zinc blende indium(III) phosphide (F$\bar{4}$3m, No. 216), magnesium–phosphorus defect pair (Mg$_\text{In}$–P$_\text{In}$), ground-state configuration in each charge state
functional: HSE06
(+1/0) level relative to the valence band maximum: 1.22 eV
∂(ε(+1/0) − E$_{VBM}$)/∂P: 24 meV/GPa
∂(E$_{CBM}$ − ε(+1/0))/∂P: 64 meV/GPa

hydroxylated m-ZrO$_{2}$($\bar{1}$11) slab with 4.5 bridge-bonded OH per nm² of surface, C atom (bonded to H, 2 C and Mg; one of 5 alike) of intact adsorbed MgCp2, θ = 0.75 nm⁻²
functional: r²SCAN ΔSCF on r²SCAN+rVV10 geometries
remark: not checked against measurements; partly dissociated, with a bond stretched by over 18%; a bond of the surface opens
chemical shift of the C 1s binding energy against C with H, 2 C and Mg neighbours in magnesocene vapour: -1.87 eV
carbon 1s initial-state core-level shift relative to C bonded to H, 2 C and Mg in gaseous MgCp2: -0.59 eV
final-state part of the C 1s XPS binding-energy shift relative to C bonded to H, 2 C and Mg in isolated MgCp2: -1.28 eV

amorphous In-Zn oxide (In:Zn = 5:1), hydroxyl's O at interstitial H (charge +1)
functional: LAK ΔSCF on r²SCAN geometries
remark: a learned potential made the glass; without the cell's charged background, about 0.2 eV higher per unit of positive charge; some sites include a lasting rearrangement of the glass
mean shift in O 1s core-electron binding energy (ΔCEBE) across 28 sites, measured from the oxygen average in the defect-free film: 1.69 eV
O 1s core-level binding energy shift relative to the O average in the defect-free film (minimum over 28 sites): 1.12 eV
E$_{b}$(O 1s, highest of 28 sites) − E$_{b}$(O 1s, defect-free film mean): 2.39 eV
ΔE$_{B}$(O 1s) averaged over the 6 sites with a first coordination shell of 2 In and 1 Zn, measured from the mean O value in the film without defects: 1.81 eV
avg. ΔBE(O 1s) (17 sites bonded to 3 In, vs. mean O BE of the defect-free film): 1.68 eV

Ti adsorbed on free-standing single-layer 2H-MoS$_{2}$ with 2% biaxial compressive strain
functional: dielectric-dependent range-separated hybrid r²SCAN
favoured charge state q for E$_{F}$ in the middle of the gap: 1 e
stable charge state, max.: 2 e
q$_{min}$ (stable charge states): -1 e

zinc blende cadmium(II) telluride (F$\bar{4}$3m, No. 216), cadmium divacancy (V$_\text{Cd}$–V$_\text{Cd}$), charge -2, atom: Te with 3 Cd at 2.77 to 2.80 Å, 2.6 Å from the defect
functional: PBEsol ΔSCF on r²SCAN geometries
remark: such values missed their lab check, which had only other elements
Te 3d core-level shift relative to the perfect crystal: -0.95 eV

baddeleyite-type hafnium dioxide, lutetium atom occupying a hafnium lattice site, charge +1, spin 1, about C1 symmetry, nucleus: Lu with 7 O at 2.15 to 2.35 Å, part of the defect, 2.35 Å from the atom with the most spin
functional: DD-PBE0 on HSE06 geometries
remark: a lower, rearranged state exists; the isotropic part lacks core polarization
A$_{iso}$(¹⁷⁵Lu): -19.2 MHz
anisotropic ¹⁷⁵Lu hyperfine constant b (A∥ = a + 2b): 2.49 MHz

Ga-on-As defect near the interface of Al$_{2}$O$_{3}$ on an As-terminated GaAs(001) substrate, 1.5 Å into the GaAs from interface 2, the lower As-terminated (001) face of GaAs against Al2O3, at a site bonded to 1 Al + 1 As + 2 Ga
functional: HSE06
remark: one site in one model; a metastable level; includes a wider rearrangement of the stack; not converged with the cell's size; this method missed its lab check
(+1/0) charge transition level above the a-Al$_{2}$O$_{3}$ VBM: 3.99 eV
E$_{C}$ − E$_{t}$ (+1/0, a-Al$_{2}$O$_{3}$): 1.45 eV

alpha-quartz SiO2 (P3221), As on Si's site next to Ga on Si's site, charge +1, spin 1/2, about C1 symmetry, nucleus: Ga with 4 O at 1.75 to 1.94 Å, part of the defect, 1.94 Å from the atom with the most spin
functional: PBEsol on HSE06 geometries
remark: HSE06, which gave the structure, may spread the hole too far; the sign means little, as η is near 1
e²qQ/h for ⁶⁹Ga: -41.6 MHz

a free-standing (-111) film of 6 cation layers cut from monoclinic (P21/c) Hf0.5Zr0.5O2, Hf and Zr in alternate planes, bare, doped with 1 Zn for Hf and 1 O vacancy per 44 Å² cell, dopants in the second cation layer
functional: PBEsol on r²SCAN+rVV10 geometries
remark: the same calculation in r2SCAN+rVV10 missed its lab check
Zn dopant segregation energy from the center of the film (negative favors segregation): -0.392 eV per Zn

pristine (111) facet of Ir, ordered monolayer of the carboxylic acid C13H23F3O2 (R-COOH → RCOO* + ½ H2, R = 12,12,12-trifluorododecyl), coverage 4.49 molecules nm⁻², 2 per surface cell
functional: r²SCAN+rVV10 on rev-vdW-DF2 geometries
remark: not checked against measurements
WF of the uncoated surface: 5.64 eV

rutile stannic oxide, gold atom occupying a tin lattice site, charge -1, spin 1, about D2h symmetry, nucleus: O with 2 Sn at 2.02 Å and 1 Au at 2.16 Å, 2.16 Å from the atom with the most spin, mean of 4 alike
functional: HSE06
remark: the ground state is unsure
¹⁷O isotropic hyperfine coupling constant: -48.3 MHz
¹⁷O anisotropic hfi parameter (A∥ − a)/2: -12.9 MHz
quadrupolar coupling constant χ of oxygen-17: 7.59 MHz
asymmetry parameter of the electric-field-gradient (EFG) tensor: 0.17
spin density integrated over the atom's Voronoi cell: 0.153 electrons
N$_{s}$↑ − N$_{s}$↓ in the atom's PAW sphere: 0.012 electrons

reaction Mo(CH2CHCH2)Cp(CO)2(g) + 14/3 O3(g) → Mo(s) + 6 CO2(g) + 4 CO(g) + 5 H2(g)
functional: optB88-vdW//rev-vdW-DF2
remark: this method missed its lab check, putting depositions too far uphill
reaction energy (electronic): -30.22 eV
reaction Gibbs energy at 200 °C with all gaseous species at partial pressures of 1 bar: -37.07 eV
reaction Gibbs energy at 300 °C with all gaseous species at partial pressures of 1 bar: -38.31 eV
reaction Gibbs energy at 400 °C with all gaseous species at partial pressures of 1 bar: -39.56 eV